{"compound": "CCC* → C2* + C* on Mo(110)", "method": "harmonic transition-state theory on r2SCAN+rVV10//rev-vdW-DF2", "remark": "the same calculation in rev-vdW-DF2 missed its lab check on barriers", "log10 k_fwd (s⁻¹) at 200 °C": 3.7, "log10 k_fwd (s⁻¹) at 300 °C": 5.4, "log10 k_fwd (s⁻¹) at 400 °C": 6.5, "common logarithm of the rate constant of the back reaction in s⁻¹ per site, at 300 °C and unit coverages": -2.4}
{"compound": "reaction SiI₃CH₃* → CH₃* + SiI₃* on Si-terminated PtSi(011) (axes b < a < c)", "method": "harmonic transition-state theory on r2SCAN+rVV10//rev-vdW-DF2", "remark": "the same calculation in rev-vdW-DF2 missed its lab check on barriers; only an estimate, as no saddle converged; further bonds break past the saddle", "log10 k_fwd (s⁻¹) at 200 °C": -3.2, "log10 k_fwd (s⁻¹) at 300 °C": -0.3, "log10 k_fwd (s⁻¹) at 400 °C": 1.7, "log₁₀ of the surface reaction probability per collision from the gas phase at 300 °C": -11.5}
{"compound": "the reaction CHNH* → HCN* + H* on Ru(0001)", "method": "harmonic transition-state theory on r2SCAN+rVV10//rev-vdW-DF2", "remark": "the same calculation in rev-vdW-DF2 missed its lab check on barriers", "log10 k_fwd (s⁻¹) at 200 °C": 1.3, "log10 k_fwd (s⁻¹) at 300 °C": 3.4, "log10 k_fwd (s⁻¹) at 400 °C": 5.0, "common logarithm of the rate constant of the back reaction in s⁻¹ per site, at 300 °C and unit coverages": 0.5}
{"compound": "dissociation of adsorbed CCHCHCHCHC into adsorbed CCHCHCHCC and H on O-precovered Ir(111) (5.8 O atoms per nm²)", "system": "surface cell area 1.03 nm²", "method": "harmonic transition-state theory on rev-vdW-DF2", "remark": "this method missed its lab check on clean surfaces' barriers; the barrier may be too high, as the path starts above the reactants' lowest state", "log10 k_fwd (s⁻¹) at 200 °C": -4.4, "log10 k_fwd (s⁻¹) at 300 °C": -1.4, "log10 k_fwd (s⁻¹) at 400 °C": 0.8, "common logarithm of the rate constant of the back reaction in s⁻¹ per site, at 300 °C and unit coverages": 1.7}